bare Rh(111) surface, surface Rh atom (bonded to H and 9 Rh; level with the adsorbate-free surface's top heavy atom; one of 6 alike) beside reacted SiH3(NMe2) (split into C2H6NSi (on Rh) and 3 × H (on Rh)), adsorbed at a surface density of 1.01 × 10¹⁴ per cm²
functional: r²SCAN ΔSCF on r²SCAN+rVV10 geometries
remark: its lab check passed, but had no case like this; other products may be lower
E_B(Rh 3d5/2) (E_F = 0, calibrated to one experimental line): 306.83 eV
XPS chemical shift of Rh 3d5/2 from the substrate component: -0.39 eV
initial-state term of ΔE_B(Rh 3d5/2) relative to the substrate line: -0.44 eV
final-state component of the Rh 3d5/2 CLS (referenced to the substrate line): 0.05 eV